Computed values

At the transition-state theory on optB88-vdW//r²SCAN+rVV10 level, the reaction [C4H7O2]* + MoO2Cl2 → Cl* + [C4H7O2]MoO2Cl at a full inhibitor layer of butanoic acid (bound by nPrCOOH + OH* → C4H7O2* + H2O; 3.4 per nm²) on OH-terminated amorphous SiO2 (4.1 OH nm⁻²) (1.45 nm² cell, gas at 10 Pa) (remark: not checked against measurements; one patch of a glass that a learned potential made; the slab has a lower form; with estimated vibrations) shows a log10 of the net rate per site in s⁻¹ at 250 °C, ignoring competing reactions of -10.3, a log10 of the net rate per site in s⁻¹ at 400 °C, ignoring competing reactions of -8.2 and a log10 of the net rate per site in s⁻¹ at 550 °C, ignoring competing reactions of -6.8.